NiCoMo₂Si₂ (R3̄m), (0001) biaxial strain, ε = -1%; DFT-PBEsol; unit-cell edge length a: 3.935 angstrom; unit-cell edge length c: 18.95 angstrom; ρ_calc: 7.169 g/cm³; mean nearest-neighbor separation: 2.388 angstrom; smallest first-neighbour distance of cobalt: 2.390 angstrom; maximum first-shell Co–neighbour separation r_max: 2.399 angstrom
MgZnO2 (P3m1), -2% uniaxial strain along [0001]; DFT-PBEsol; unit-cell edge length a: 3.284 angstrom; unit-cell edge length c: 15.09 angstrom; ρ_calc: 4.300 g/cm³; mean nearest-neighbor separation: 1.969 angstrom; smallest first-neighbour distance of oxygen: 1.959 angstrom; maximum first-shell O–neighbour separation r_max: 1.990 angstrom